DFT results

Within r²SCAN, P1 Rh1 Ti1 (F4̄3m, No. 216) is found to have a density of 6.422 g/cm³, a mean distance to the nearest neighbour of 2.480 Å, a lattice constant a of 5.728 Å and a mean distance from the P site to its 4 nearest neighbours of 2.480 Å.

Mg1 Si1 Zn1 (F4̄3m, No. 216) was studied in r²SCAN, where its density equals 3.513 g/cm³, its mean distance to the nearest neighbour equals 2.625 Å, its mean distance from Mg to its 4 nearest neighbours equals 2.625 Å and its mean distance from Zn to its 4 nearest neighbours equals 2.625 Å.

Cu2 Ga1 Zn3 (P4̄m2, No. 115) was studied in r²SCAN, where its density equals 7.059 g/cm³, its mean distance to the nearest neighbour equals 2.465 Å, its lattice constant a equals 4.056 Å, its lattice constant c equals 5.619 Å and its mean distance from the Zn site to its 4 nearest neighbours equals 2.469 Å.

Within r²SCAN, Rb2MgCdF6 (Fm-3m) (+2.25% biaxial strain in the (001) plane) is found to have a density of 4.502 g/cm³, a mean distance to the nearest neighbour of 2.230 Å, a shortest distance from F to its first shell of neighbours of 1.975 Å, a longest distance from F to its first shell of neighbours of 2.276 Å and a strain normal to the (001) plane of -1.325 %.

Within GGA-PBEsol, Hf4ZnGaC2 (P-6m2) is found to have a density of 11.37 g/cm³, a mean distance to the nearest neighbour of 2.419 Å, a lattice constant a of 3.243 Å, a lattice constant c of 13.99 Å and a mean distance from the C site to its 6 nearest neighbours of 2.251 Å.

Nb2Ta2CN2 (Imm2) was studied in r²SCAN, where its density equals 11.56 g/cm³, its mean distance to the nearest neighbour equals 2.143 Å, its lattice constant a equals 4.403 Å, its lattice constant b equals 4.425 Å, its lattice constant c equals 8.665 Å and its mean distance from the Ta site to its first shell of neighbours equals 2.183 Å.

Within r²SCAN, Rb2PdF2I2 (Pmm2) is found to have a density of 4.299 g/cm³, a mean distance to the nearest neighbour of 2.475 Å, a lattice constant a of 4.158 Å, a lattice constant b of 7.323 Å, a lattice constant c of 7.221 Å and a mean distance from the I site to its first shell of neighbours of 2.540 Å.

Within HSE, CsNaSe (P-6m2) is found to have a density of 3.584 g/cm³, a mean distance to the nearest neighbour of 3.169 Å, a lattice constant a of 4.895 Å, a lattice constant c of 5.244 Å and a mean distance from the Se site to its 3 nearest neighbours of 2.826 Å.